TASK run on Cd4MgS3Te2 (R3m) finished: directional harmonic mean hole mass ⟨1/mh*⟩⁻¹ = 0.385 mₑ
PET-OMAD-S (machine-learned potential) run on orthorhombic Cd2HgZnSe4 (Amm2) finished: shear modulus (VRH average) = 17.58 GPa, Hill-averaged Young's modulus = 47.49 GPa, Poisson's ratio (Voigt–Reuss–Hill average) = 0.350, longitudinal sound speed in the polycrystalline material = 3.495 km/s, speed of sound (shear waves, polycrystal) = 1.677 km/s, elastic Debye temperature θD = 187.6 K
LDA run on rhombohedral ZrTaFeAl3 (R3m) finished: net magnetic moment μ = 0.22 μ_B/atom
LDA run on orthorhombic K2Ag2ZrS4 (C222) (remark: doubtful: it includes the strain energy of another functional's geometry) finished: E_form = -1.08 eV atom⁻¹
PBEsol run on monoclinic GaAl2In2BAs6 (Cm) finished: calculated bandgap energy = 0.16 eV
LAK run on tetragonal Ca2CuAuO4 (P4/mmm) finished: calculated bandgap energy = 0.00 eV
revPBE0 run on Sb2ScAlO6 (R3m), +2.25% shear strain between [1-100] and [0001] finished: calculated direct gap Eg,dir = 5.230 eV
MACE-MPA-0 (machine-learned potential) run on rhombohedral CsRbK2MgAs2 (R3m) finished: bulk modulus B = 13 GPa
PBEsol run on rhombohedral Rh4Bi4Se3S (R3), +0.8% [11-20] uniaxial strain finished: calculated bandgap energy = 0.19 eV
r2SCAN run on orthorhombic magnesium orthovanadate (Cmce), +0.5% equibiaxial strain in (100) finished: atomic volume = 11.1 Å³ per atom
PBEsol run on tetragonal CsLi2F3 (I4/mmm) finished: atomic volume = 13.3 Å³ per atom
MACE-MPA-0 (machine-learned potential) run on tetragonal Sr4Mn4Sn3Ge (I4mm) (remark: not the ground state) finished: lowest zone-centre optic mode frequency (negative when imaginary) = 53.75 cm-1
r2SCAN run on rhombohedral SrPtCuZn (R3m) (remark: without LO-TO splitting) finished: top zone-centre optical mode = 221 cm-1
r2SCAN run on tolovkite (IrSbS) finished: density ρ = 10.26 g/cm3, average nearest-neighbor distance ⟨dNN⟩ = 2.484 Å, length of lattice vector a = 6.073 Å, avg. NN distance at the Ir site (6 neighbors) = 2.531 Å [experiment: density 10.5 g/cm³ (tolovkite, calculated from X-ray cell), a = 6.027 Å (tolovkite)]
BEEF-vdW run on RuPdInGa (Pmmm) (remark: without LO-TO splitting) finished: top zone-centre optical mode = 217 cm-1
r2SCAN run on orthorhombic Sc3SbSe2 (Immm), external pressure of 0.5 GPa finished: atomic volume = 22.0 Å³ per atom